Computed values

LiNi<sub>4</sub>Cd<sub>8</sub> (I4/mmm), partner: Mg(0001), face: (1 0 0) by a learned potential, on a structure that it relaxed and DFT didn't -> adhesion work with the magnesium (0001) surface predicted by a machine-learned interatomic potential on its own optimized geometry, without DFT optimization 1.94 J/m2